Computed values

According to B2GP-PLYP-D3(BJ)//ωB97X-D3(BJ), the gas-phase dissociative electron attachment e⁻ + Te(NH2)(NEt2) → Te(NEt2)⁻ + NH2 (remark: not checked against measurements) has a thermochemical onset at 0 K of 0.53 eV.
At the CCSD(T)//ωB97X-D3(BJ) level, the gas-phase dissociative ionization e⁻ + ZrCl2(NEtMe) → ZrCl2 + NEtMe⁺ (rearranged) + 2 e⁻ (remark: not checked against measurements) shows a thermochemical onset at 0 K of 9.48 eV.
According to ωB97M-V//ωB97X-D3(BJ), the gas-phase ion-pair formation e⁻ + VHEt3 → VEt3⁺ (rearranged) + H⁻ + e⁻ (remark: not checked against measurements) has a thermochemical onset at 0 K of 7.70 eV.
At the B2GP-PLYP-D3(BJ)//ωB97X-D3(BJ) level, the gas-phase ion-pair formation e⁻ + WCl5(NHtBu) → WCl5⁻ + NHtBu⁺ (rearranged) + e⁻ (remark: not checked against measurements) shows a thermochemical onset at 0 K of 4.20 eV.
At the CCSD(T)//ωB97X-D3(BJ) level, the gas-phase dissociative electron attachment e⁻ + GaPhCl2 → GaPhCl⁻ + Cl (remark: not checked against measurements) shows a thermochemical onset at 0 K of 2.21 eV.
At the r2SCAN-D4//ωB97X-D3(BJ) level, the gas-phase dissociative electron attachment e⁻ + MnCp(CO)(OH2) → MnCp(OH2)⁻ (as loosely held pieces) + CO (remark: not checked against measurements; a ground state's spin is unsure) shows a thermochemical onset at 0 K of 0.66 eV.
According to PBE0-D3(BJ)//ωB97X-D3(BJ), LaCl$_3$⁻ formation by DEA to LaCl$_3$·THF with loss of THF in the gas phase (thf: tetrahydrofuran) (remark: not checked against measurements) has a thermochemical onset at 0 K of -0.13 eV.
At the PBE0-D3(BJ)//ωB97X-D3(BJ) level, the gas-phase dissociative electron attachment e⁻ + Nb(CF3)Cl4 → NbCl4⁻ + CF3 (remark: not checked against measurements) shows a thermochemical onset at 0 K of -1.21 eV.
At the ωB97M-V//ωB97X-D3(BJ) level, the gas-phase dissociative electron attachment e⁻ + W(CO)4(thf) → W(CO)3(thf)⁻ + CO (thf: tetrahydrofuran) (remark: not checked against measurements) shows a thermochemical onset at 0 K of 1.02 eV.
According to r2SCAN-D4//ωB97X-D3(BJ), the gas-phase dissociative ionization e⁻ + SnH3(NMe2) → SnH3 + NMe2⁺ (rearranged) + 2 e⁻ (remark: not checked against measurements) has a thermochemical onset at 0 K of 8.25 eV.
At the CCSD(T)//ωB97X-D3(BJ) level, the gas-phase dissociative ionization e⁻ + Rh(NMe2)2 → Rh(NMe2)⁺ + NMe2 + 2 e⁻ (remark: not checked against measurements; a large triples correction; a ground state's spin is unsure) shows a thermochemical onset at 0 K of 9.80 eV.
According to r2SCAN-D4//ωB97X-D3(BJ), the gas-phase dissociative ionization e⁻ + Cr(CO)4(NMe3) → Cr(CO)4⁺ + NMe3 + 2 e⁻ (remark: not checked against measurements; a ground state's spin is unsure) has a thermochemical onset at 0 K of 9.27 eV.
According to r2SCAN-D4//ωB97X-D3(BJ), the gas-phase ion-pair formation e⁻ + MnCp(CO)(NCMe) → MnCp(CO)⁻ + MeCN⁺ + e⁻ (NCMe: acetonitrile) (remark: not checked against measurements; a ground state's spin is unsure) has a thermochemical onset at 0 K of 11.84 eV.
At the r2SCAN-D4//ωB97X-D3(BJ) level, the gas-phase ion-pair formation e⁻ + Ru(CO)2(tBu-dad) → Ru(CO)(tBu-dad)⁻ + CO⁺ + e⁻ (tBu-dad: 1,4-di-tert-butyl-1,4-diazabutadiene) (remark: not checked against measurements; a ground state's spin is unsure) shows a thermochemical onset at 0 K of 14.95 eV.
According to PBE0-D3(BJ)//ωB97X-D3(BJ), the gas-phase dissociative electron attachment e⁻ + Ti(SiH3)(NMe2)3 → Ti(SiH3)(NMe2)2 + NMe2⁻ (remark: not checked against measurements) has a thermochemical onset at 0 K of 3.06 eV.
At the ωB97M-V//ωB97X-D3(BJ) level, the gas-phase dissociative ionization e⁻ + ScCp2(SH) → ScCp(SH) + Cp⁺ + 2 e⁻ (remark: not checked against measurements) shows a thermochemical onset at 0 K of 12.63 eV.